Simulation summary

| Compound | Symmetry | System | Theory | Remark | Result | measured |
|---|---|---|---|---|---|---|
| Ca2Ga3 | Fdd2, no. 43 | S_i | r²SCAN | sensitive to the k-mesh, with the framework broken | interstitial sulfur binding energy 1.36 eV | - |
| Hg2Nb2O7 | Fd-3m | - | derived from a search for surface states (r2SCAN) | a learned potential puts a cut that couldn't be used 0.56 J/m² lower; the crystal distorts in a learned potential | semi-local surface gap normalised to the bulk value, E_g,surf/E_g,bulk 81 % | - |
| Cu8Cd3PdSn4Te8Se8 | Imm2, no. 44 | - | r2SCAN+rVV10 | - | calculated density 6.05 g/cm^3; E_compound − E_competing phases 62 meV per atom; energy of cohesion 3.32 eV per atom; DOS at E_F 0.27 per eV per atom | - |
| Co16PtSi15 | Fm-3m, no. 225 | - | r²SCAN | - | incompressibility 237 GPa | - |
| Pr3ErO6 | R-3, no. 148 | - | HSE06 | 4f levels left out | calculated band gap 5.44 eV | - |
| TlSe-type In0.5Ga0.5Te | - | - | r2SCAN+rVV10 | - | shear elastic modulus 17 GPa; modulus of elasticity 41 GPa | - |
| La3Bi5O12 | I-43m, no. 217 | - | HSE06 | - | calculated band gap 4.00 eV | - |
| Al2S3 | R-3m, no. 166 | - | HSE06 | - | calculated band gap 1.98 eV | Al2S3 (α, P61): band gap 4.1 eV (300 K) |
| BaGe4O9 | P321, no. 150 | - | r²SCAN | - | calculated density 5.10 g/cm^3; energy of cohesion 5.18 eV per atom | BaGe4O9 (hexagonal): density 5.09 g/cm³ |
| Pb2ZrS4 | Pbam | - | G₀W₀@r2SCAN (with r2SCAN's spin-orbit coupling added) | - | calculated lowest direct G₀W₀ quasiparticle gap including SOC 1.80 eV; calculated energy of the minimum direct gap above E_g in G₀W₀ with SO coupling 0.14 eV | - |
| BaP10 | Cmc21 | - | the study of doping limits (r2SCAN, against HSE06's band edges) | - | n-type doping limit below the conduction band minimum -0.08 eV | - |
| CsAg3Se2 | C2/m | - | HSE06 | - | calculated smallest direct band-gap energy E_g,dir 0.99 eV; calculated band gap with SOC 0.94 eV; calculated density 6.29 g/cm^3; E_compound − E_competing phases 25 meV per atom | - |